Computed values

formula & space group & system & theory & remark & result \\
\hline
PtPbNi₂O₆ & R3, no. 146 & neutral Li in an interstitial position, 40-atom cell & DFT (PBEsol) & - & N(E) within ~0.4 eV of E_F 0.416 states/eV per atom; electron spin polarization in an energy window around E_F -19.16 %; M_tot per cell 0.363 μB; maximum local spin moment 1.258 μB \\
Al₆Ag & I4/mmm, no. 139 & - & LAK & - & N(E) within ~0.4 eV of E_F 0.294 states/eV per atom \\
Cu₂TiSb & P4/mmm, no. 123 & neutral Ti on the Sb site, 32-atom cell & SG4 & - & N(E) within ~0.4 eV of E_F 0.662 states/eV per atom \\
AlZr₄N₂ & Cmcm, no. 63 & - & HISS & - & N(E) within ~0.4 eV of E_F 0.312 states/eV per atom; G_VRH 113.7 GPa; VRH Young's modulus 282.1 GPa; Poisson's ratio (Voigt–Reuss–Hill average) 0.240 \\
CoHfSi & Pnma, no. 62 & substitutional Nb on the Hf site, 1 in 8 & r²SCAN+SOC & - & N(E) within ~0.4 eV of E_F 0.620 states/eV per atom \\
Rh₄ZrLa₂Sb₃ & P4̄m2, no. 115 & substitutional Bi on the Sb site (5-fold site), 1 in 9 & DFT (PBEsol) & doubtful: it relaxed to a cell whose proportions differ from the given one's by over 8% & N(E) within ~0.4 eV of E_F 0.725 states/eV per atom \\
rock-salt InP & Fm-3m & S substituting for P, 1 in 16 & DFT-LDA & - & N(E) within ~0.4 eV of E_F 0.505 states/eV per atom \\
ZnNi₆Ti & P4/mmm, no. 123 & substitutional Cu on the Ni site (site 2 of 2), 1 in 24 & DFT (PBEsol) & - & N(E) within ~0.4 eV of E_F 0.957 states/eV per atom; electron spin polarization in an energy window around E_F -11.55 %; maximum local spin moment 0.124 μB \\
Al₃Ru₂ & I4/mmm, no. 139 & substitutional Pd on the Ru site, 1 in 18 & r²SCAN+SOC & - & N(E) within ~0.4 eV of E_F 0.257 states/eV per atom \\
TaTiC & R3m, no. 160 & - & HSE12 & - & N(E) within ~0.4 eV of E_F 0.386 states/eV per atom \\
NpYSb₂ & P4/mmm, no. 123 & - & DFT-LDA & - & N(E) within ~0.4 eV of E_F 2.032 states/eV per atom; electron spin polarization in an energy window around E_F 90.04 %; maximum local spin moment 3.716 μB \\
TiO & P6̄2m, no. 189 & - & N12 & doubtful: the average over energy may be far from the value at the Fermi level itself, and can even change the other way & N(E) within ~0.4 eV of E_F 0.274 states/eV per atom \\
TiNb2Mo5 & I4/mmm & Cr substituting for Mo (next to 2 Mo, 4 Nb and 2 Ti), 10% Cr & HSE06 hybrid DFT & doubtful: the k-mesh, or the interpolation on it, may be too coarse & N(E) within ~0.4 eV of E_F 0.687 states/eV per atom \\
CuScB & Cmcm, no. 63 & neutral Sc vacancy, 30-atom cell & HSE06 hybrid DFT & - & N(E) within ~0.4 eV of E_F 0.296 states/eV per atom \\
Zr2Mo2C3 & P-1 & - & DFT-LDA & - & N(E) within ~0.4 eV of E_F 0.454 states/eV per atom \\
Fe₂B₃ & P6₃/mmc, no. 194 & substitutional Ni on the Fe site, 6.25% Ni & HSE06 hybrid DFT & - & N(E) within ~0.4 eV of E_F 0.188 states/eV per atom \\